Relaxed structures from a DFT study of these cases:
- an O vacancy with added Cl near the interface of HfO2/SiO2 on Si(001)
- an O vacancy near the interface of HfO2/SiO2 on Si(001)

They can include metastable forms and reference structures, such as a clean host or a free molecule. Learned potentials proposed many of the starting structures, and made any amorphous part.

A periodic cell (ClH4Hf33O129Si122, charge -1), relaxed in HSE06:
289
Lattice="10.8885 0 0 0 10.8885 0 1.0762 -0.3654 37.9438" pbc="T T T"
O 2.864 2.722 0.175
O 8.325 8.112 0.219
Si 4.043 3.844 0.286
Si 9.472 9.26 0.251
Si 1.605 1.722 0.427
Si 2.014 7.05 0.364
Si 4.111 9.391 0.422
Si 7.206 6.971 0.49
Si 7.516 1.791 0.573
Si 9.183 3.569 0.617
Si 0.251 8.144 1.534
Si 2.837 0.05 1.622
Si 8.497 0.012 1.707
Si 5.683 2.778 1.657
Si 3.038 5.462 1.709
Si 5.641 8.194 1.738
Si 8.312 5.383 1.793
Si 0.109 2.759 1.853
Si 4.279 1.378 2.977
Si 9.79 6.793 2.986
Si 1.534 9.528 2.993
Si 7.042 9.571 3.038
Si 1.568 4.16 3.059
Si 4.349 6.803 3.119
Si 9.79 1.291 3.187
Si 6.933 4.105 3.155
Si 5.637 0.025 4.375
Si 2.933 2.741 4.366
Si 8.358 2.706 4.428
Si 0.22 5.49 4.427
Si 2.919 8.189 4.375
Si 8.409 8.164 4.357
Si 5.653 5.471 4.527
Si 0.264 10.836 4.485
Si 1.612 1.376 5.778
Si 6.987 1.364 5.767
Si 4.255 4.086 5.785
Si 9.741 4.092 5.762
Si 1.572 6.847 5.766
Si 7.064 6.84 5.8
Si 4.29 9.545 5.752
Si 9.737 9.498 5.777
Si 2.957 0.022 7.147
Si 8.367 -0.003 7.093
Si 0.22 2.732 7.122
Si 5.642 2.735 7.115
Si 2.915 5.476 7.114
Si 0.208 8.163 7.142
Si 5.663 8.197 7.13
Si 8.403 5.449 7.152
Si 4.322 1.391 8.504
Si 9.718 1.359 8.455
Si 1.574 4.123 8.475
Si 7.001 4.082 8.478
Si 4.289 6.813 8.477
Si 9.755 6.814 8.521
Si 1.567 9.533 8.478
Si 7.032 9.557 8.491
Si 11.055 -0.019 9.81
Si 8.344 2.698 9.829
Si 2.97 2.798 9.82
Si 5.648 5.448 9.835
Si 2.939 8.184 9.838
Si 5.702 0.047 9.851
Si 11.121 5.459 9.866
Si 8.369 8.178 9.856
Si 1.571 1.386 11.037
Si 9.694 4.089 11.135
Si 1.593 6.832 11.233
Si 6.983 6.816 11.194
Si 9.7 9.538 11.247
Si 4.347 9.551 11.15
Si 7.024 1.372 11.295
Si 4.33 4.118 11.267
Si 2.973 0.095 12.366
Si 11.069 2.676 12.373
Si 8.348 5.444 12.514
Si 3.007 5.541 12.615
Si 5.658 8.196 12.576
Si 11.082 8.177 12.581
Si 8.312 -0.062 12.686
Si 5.693 2.768 12.676
Si 1.53 4.066 13.658
Si 1.671 9.617 13.706
Si 9.785 1.341 13.843
Si 4.282 1.319 13.9
Si 9.662 6.807 13.908
Si 7.053 4.18 14.046
Si 4.318 6.949 14.07
Si 6.965 9.43 14.136
Si 2.619 2.537 15.01
Si 10.93 5.2 15.021
Si 0.546 0.225 15.083
Si 8.761 2.954 15.157
Si 3.254 8.794 15.214
Si 5.084 10.406 15.22
Si 6.122 6.015 15.3
Si 8.005 7.634 15.414
O 1.557 1.419 15.544
O 9.878 4.07 15.62
H 0.835 5.837 16.092
O 3.06 3.368 16.326
O 8.296 2.118 16.481
O 11.116 10.31 16.466
H 5.39 -0.037 16.606
O 2.389 8.711 16.631
O 5.462 5.712 16.769
O 8.653 7.861 16.93
Si 1.181 9.437 17.469
O 6.544 3.558 17.589
Si 7.912 2.747 17.932
Si 2.668 3.451 17.897
Si 5.48 4.701 18.028
O 10.101 5.931 17.965
O 1.149 4.052 18.068
Si 9.69 7.483 18.146
O 11.058 8.346 18.091
O 9.27 3.518 18.41
O 3.954 4.296 18.448
O 2.746 1.977 18.538
Si 10.556 4.517 18.628
O 1.841 10.373 18.607
O 7.44 1.675 19.012
Cl 4.762 8.177 19.018
O 6.183 5.356 19.306
Si 2.077 0.842 19.471
O 8.982 7.726 19.599
O 0.618 1.433 19.887
O 6.748 10.235 20.043
O 10.71 4.732 20.204
Si 7.582 0.687 20.283
O 9.186 0.412 20.387
O 2.933 0.601 20.808
Si 6.388 5.11 20.875
Si 10.451 1.126 21.046
Hf 5.849 8.786 21.04
Si 9.119 8.002 21.199
O 7.822 4.494 21.254
O 5.238 4.101 21.44
O 6.279 6.593 21.526
O 10.265 8.972 21.626
O 7.15 1.338 21.684
O 3.265 5.779 21.7
O 10.092 2.467 21.947
Hf 9.739 4.51 21.855
O 7.72 8.506 21.923
O 9.297 6.599 22.061
O 1.57 7.741 22.127
O 4.183 8.259 22.11
O 2.809 3.164 22.169
Si 3.865 4.364 22.213
O 11.076 0.304 22.294
Si 3.007 7.19 22.428
O 5.234 10.415 22.521
Hf 3.171 0.998 22.738
Hf 0.67 9.248 23.105
O 11.302 4.859 23.166
Hf 7.522 6.65 23.287
O 2.545 9.989 23.31
Hf 6.522 0.861 23.486
O 4.864 2.002 23.582
O 1.618 1.806 23.745
Hf 10.452 1.546 23.941
O 3.831 4.582 23.87
O 6.466 5.002 23.852
O 8.43 1.988 24.045
O 8.863 4.868 23.956
O 3.299 7.163 24.097
O 5.869 7.575 24.13
Hf 4.473 9.192 24.079
Hf 1.837 3.816 24.179
O 11.45 7.834 24.646
Hf 10.411 6.049 24.732
O 10.628 10.602 24.714
O 8.695 7.436 24.776
O 6.273 10.126 24.812
Hf 7.517 3.603 25.007
Hf 5.032 5.903 25.016
O 3.757 0.332 25.075
O 11.002 3.064 25.256
O 6.552 1.658 25.511
O 1.344 5.483 25.494
Hf 4.523 2.207 25.692
O 2.7 3.021 25.918
O 5.591 4.002 25.967
Hf 2.149 7.316 25.997
O 3.695 8.78 26.002
O 6.682 6.267 26.373
O 3.743 6.019 26.534
O 8.609 9.76 26.514
O 9.751 5.997 26.61
Hf 6.833 -0.236 26.688
O 1.454 0.771 26.847
Hf 8.282 7.573 26.765
Hf 10.53 10.424 26.765
O 7.978 3.74 26.919
O 1.271 9.117 26.868
Hf 3.028 10.47 26.882
O 9.932 1.45 27.04
Hf 0.934 2.712 27.151
O 4.676 0.917 27.358
O 6.475 8.854 27.547
Hf 6.499 4.905 27.908
O 9.965 7.925 28.02
O 1.936 6.906 28.079
O 7.251 1.12 28.161
O 10.373 3.904 28.206
O 2.22 3.795 28.337
Hf 8.861 2.482 28.364
O 4.89 3.685 28.507
Hf 3.37 5.476 28.5
O 8.017 6.152 28.574
Hf 9.946 5.855 28.731
O 5.206 6.408 28.864
O 2.777 9.71 28.858
O 10.618 10.325 28.861
Hf 0.826 8.505 28.958
Hf 5.58 1.855 29.186
O 0.922 1.861 29.372
O 7.285 3.435 29.412
Hf 5.757 8.351 29.373
O 5.386 10.495 29.671
O 3.717 1.503 29.916
O 11.05 6.936 30.116
Hf 2.355 2.972 30.202
O 9.256 1.85 30.264
O 2.883 5.109 30.394
O 7.368 8.241 30.366
Hf 3.579 10.362 30.517
Hf 10.884 0.479 30.568
O 9.535 4.617 30.782
O 4.408 8.484 30.899
O 0.92 9.352 30.873
O 5.853 2.466 31.255
Hf 7.919 3.22 31.384
O 1.937 0.834 31.621
O 1.068 3.675 31.68
Si 7.713 8.411 31.929
Si 10.585 4.478 31.986
O 3.516 3.385 32.07
O 7.075 4.902 32.097
Hf 11.161 7.853 32.114
O 9.171 7.848 32.186
O 9.885 0.081 32.279
O 2.399 7.206 32.263
O 7.466 9.948 32.342
Si 4.828 2.584 32.515
Hf 2.515 5.179 32.456
O 11.242 5.804 32.618
O 7.833 1.705 32.651
O 6.518 7.579 32.748
O 3.212 9.832 32.714
Si 8.422 0.241 32.931
O 4.241 1.118 32.912
Hf 4.063 7.949 32.942
Si 2.737 0.463 33.003
O 4.741 5.948 32.957
O 9.802 3.579 33.118
Si 6.388 5.934 33.092
O 5.43 3.293 33.859
O 11.189 8.695 33.924
O 1.921 0.771 34.329
O 2.445 5.207 34.427
O 7.199 5.839 34.511
O 8.281 0.063 34.56
Si 10.001 3.429 34.764
O 3.432 7.625 34.818
O 11.522 2.873 35.127
O 8.812 2.496 35.296
O 9.634 4.896 35.326
O 9.272 7.447 35.26
O 3.494 2.51 35.364
Si 5.117 2.774 35.38
Si 2.46 6.464 35.432
Si 10.765 8.126 35.356
O 6.214 1.56 35.532
Si 1.964 1.933 35.463
Si 8.488 6.051 35.481
Si 7.826 1.234 35.568
O 11.845 6.99 35.745
O 5.441 3.776 36.63
O 10.803 9.209 36.604
O 1.879 1.236 36.926
O 2.886 5.901 36.904
O 7.857 6.003 36.98
O 8.151 0.776 37.077
H 10.745 3.627 37.235
H 5.832 9.6 37.156
O 4.1 7.898 37.901
